Simulation summary

At the r2SCAN+rVV10 level, Pm-3m PrMg(110) on Pmn21 AgCd2GaS4(100) shows a minimum interfacial distance of 2.50 Å and an interface dipole Δ of -1.01 eV.
According to r2SCAN meta-GGA, Hf2Ga on GaN(10-10) has an energy per unit interface area of -0.66 J m-2.
According to r2SCAN+rVV10 with HSE06 band edges, cubic Y<sub>2</sub>O<sub>3</sub>(110) contacted by B2 PrCd(110) (remark: this method failed a lab check: a barrier's change between two metals on one substrate; 4f levels left out) has an electron Schottky barrier of 1.12 eV and a hole Schottky barrier of 4.56 eV.
At the r2SCAN+rVV10 level, Pnma NiGe(001) on Fm-3m BaO(100) shows a minimum interfacial distance of 1.83 Å and an interface dipole Δ of 2.86 eV.
According to r2SCAN+rVV10, Pnma TiSi(210) on I4/mmm Ca2ZnN2(001) has a minimum interfacial distance of 2.01 Å and an interface dipole Δ of 3.30 eV.
At the r2SCAN with HSE06 band edges level, Ti2Pd3 on GaN(10-10) (remark: this method failed its lab check) shows an electron Schottky barrier of 0.65 eV and a hole Schottky barrier of 2.50 eV.
At the r2SCAN+rVV10 level, Pm-3m NiAl(111) on Pnma TaVO5(010) (remark: this method failed a lab check: work of separation) shows a work of separation (WoS) of 1.62 J m-2.
At the r2SCAN+rVV10 level, Pmn21 Cu2CdGeS4(010) on P-3m1 CaZn2As2(10-11) shows a work of separation (WoS) of 0.46 J m-2, a minimum interfacial distance of 2.52 Å and an interface dipole Δ of 0.19 eV.
According to r2SCAN+rVV10, rhombohedral Bi(0001)/hexagonal GaS(0001) has a minimum interfacial distance of 3.53 Å and an interface dipole Δ of 0.18 eV.
According to r2SCAN+rVV10, tetragonal ZrSiS(001)/tetragonal Sr<sub>3</sub>Ti<sub>2</sub>O<sub>7</sub>(001) has a minimum interfacial distance of 3.12 Å and an interface dipole Δ of 0.79 eV.
At the r2SCAN+rVV10 level, the AlN(10−10)–Ag(001) interface (remark: this method failed its lab check) shows an interfacial cleavage energy of 1.46 J m-2, a W<sub>ad</sub> (capped at 2γ_metal) of 1.46 J m-2 and a contact angle of 82 °.
At the r2SCAN+rVV10 level, tetragonal Ga<sub>2</sub>Te<sub>5</sub>(100)/tetragonal La<sub>2</sub>O<sub>2</sub>Te(101) shows a work of separation (WoS) of 0.34 J m-2, a minimum interfacial distance of 3.35 Å and an interface dipole Δ of 1.62 eV.
According to r2SCAN+rVV10 with HSE06 band edges, orthorhombic Au<sub>2</sub>O<sub>3</sub>(110) deposited on PuBr3-type DyCl<sub>3</sub>(010) (remark: 4f levels left out) has a valence band offset E<sub>v</sub>(Au<sub>2</sub>O<sub>3</sub>) − E<sub>v</sub>(DyCl<sub>3</sub>) of 1.12 eV and a conduction band offset E<sub>c</sub>(Au<sub>2</sub>O<sub>3</sub>) − E<sub>c</sub>(DyCl<sub>3</sub>) of -1.17 eV.
At the r2SCAN+rVV10 level, orthorhombic MoP<sub>2</sub>(010)/rutile-type IrO<sub>2</sub>(110) shows a work of separation (WoS) of 2.30 J m-2, a minimum interfacial distance of 1.59 Å and a work function difference (MoP<sub>2</sub> minus IrO<sub>2</sub>) of -1.02 eV.
At the r2SCAN with HSE06 band edges level, the largely disordered RhTi/amorphous HfO<sub>2</sub> interface, with 2 interfacial O atoms per nm² (remark: a learned potential made the glass; doubtful) shows a hole Schottky barrier of 3.954 eV.
According to r2SCAN meta-GGA, the MgB<sub>2</sub>/InAlP<sub>2</sub>(001) interface has an energy per unit interface area of 0.34 J m-2.
At the r2SCAN meta-GGA level, the PdIn/β-Ga<sub>2</sub>O<sub>3</sub>(001) interface shows an energy per unit interface area of 1.35 J m-2.
According to r2SCAN meta-GGA, Au in Ti at 850 K has a grain boundary segregation free energy of -0.344 eV, a segregation energy at the most favourable site of -0.356 eV and a ΔV per solute atom of -1.833 Å^3.
At the r2SCAN with HSE06 band edges level, the ScSi/Si(111) interface, with In segregated at the interface (remark: this method failed its lab check) shows an electron Schottky barrier of 0.54 eV and a hole Schottky barrier of 0.58 eV.
According to r2SCAN+rVV10 with HSE06 band edges, Pt(111) on InTaO4(−111) (wolframite structure) has an electron Schottky barrier of 2.68 eV.
According to r2SCAN+rVV10, I4/mmm Sr3Ti2O7(001) on I-42d MgGeP2(001) has a work of separation (WoS) of 1.13 J m-2, a minimum interfacial distance of 1.73 Å and an interface dipole Δ of -3.38 eV.
According to r2SCAN+rVV10 with HSE06 band edges, the LaAlO<sub>3</sub>(11−20)–Na(110) interface has an electron Schottky barrier of 0.67 eV.
According to r2SCAN+rVV10, the AlN(11−20)–Pd(111) interface has an interfacial separation of 2.00 Å.
At the a dielectric-dependent hybrid with spin–orbit coupling level, the junction between SrTi<sub>0.5</sub>Sn<sub>0.5</sub>O<sub>3</sub> and KSb<sub>0.5</sub>Nb<sub>0.5</sub>O<sub>3</sub> on SrTiO<sub>3</sub>(001) (remark: this method failed a lab check: barrier for electrons) shows a conduction band offset E<sub>c</sub>(KSb0.5Nb0.5O3) − E<sub>c</sub>(SrTi0.5Sn0.5O3) of -0.501 eV.